r2SCAN on r2SCAN+rVV10 geometries gives a surface Hf atom (bonded to 7 O and H; 3.7 Å below the adsorbate-free surface's top heavy atom) beside intact adsorbed AlHMe2 on amorphous HfO₂ surface at a coverage of 6.7 OH per nm² (coverage = 0.84/nm2) (remark: one small patch, and a learned potential made the glass) a Q_Bader of Hf (ground state) of 2.61 e and a final-state partial charge on Hf from Bader analysis, including the charge of the core hole of 2.71 e.